Calculated properties

We ran PBE0-D3(BJ)//ωB97X-D3(BJ) on an intermediate local minimum on the potential energy surface of the gas-phase protolysis PtF6 + HI → PtF5I + HF (triplet, whose only reacting bonds are the old Pt-F and the new H-F) (remark: not checked against measurements; strong spin-orbit coupling is left out) and found that its relative enthalpy at 298 K (vs. separated reactants) is -219.0 kJ/mol.
When an O atom (bonded to 3 Ga; 2.90 Å from the defect) at interstitial H (charge +1; as a hydroxyl; nearest metals Ga at 2.4 Å, Ga at 2.4 Å, Ga at 2.8 Å, Ga at 3.0 Å and Ga at 3.3 Å) in Ga2O3 in the amorphous state is calculated with HSE06 on r2SCAN geometries (remark: such values missed their lab check; a learned potential made the glass), the ¹⁷O C_Q is 5.28 MHz.
We ran HSE06 on r2SCAN geometries on interstitial silver (Ag_i) diffusion in MoC (molybdenum monocarbide) in P-6m2 (remark: not checked against measurements; a hybrid on so coarse a k-mesh is unreliable in a metal) and found that its in-plane migration barrier, (001) plane is 2.04 eV.
When the band of the O-H stretch of OH bonded to Al (2 modes per cell) at the reacting site before the step Al-O-H* + Hf(NMe2)4 → Al-O-Hf(NMe2)3* + HNMe2 (earlier: AlMe3 monomer binds at O-H and loses Me as CH4, then H2O replaces the grafted group's Me with OH, releasing CH4 (twice)) on α-cristobalite SiO2(101) with 4.9 single silanols per nm² (1.6 nm² cell) is calculated with rev-vdW-DF2 (remark: not checked against measurements), the integrated IR absorption intensity per cell, polarised along the surface normal is 50 km/mol.